1. aminated monoclinic HfO2(001), with 3.8 bridging NH2 and 3.8 bridging OH per nm², then modified (added HF: 5.7 per nm²), recoil ejection of F from the surface, kick along the outward normal to the F atom, which has 1 F-Hf bond to the surface and lies 2.32 Å below the highest atom, 1.06 nm² cell at 0 K, one trajectory after a recoil of 8.616 eV: r2SCAN molecular dynamics (remark: the fragment may still share charge with the slab where its flight was stopped) elevation of F relative to its starting height at an elapsed time of 5.87 fs 0.54 Å, elevation of F relative to its starting height at an elapsed time of 12.2 fs 1.07 Å, elevation of F relative to its starting height at an elapsed time of 17.88 fs 1.52 Å, elevation of F relative to its starting height at an elapsed time of 25.07 fs 2.06 Å, elevation of F relative to its starting height at an elapsed time of 31.29 fs 2.50 Å, elevation of F relative to its starting height at an elapsed time of 39.08 fs 3.04 Å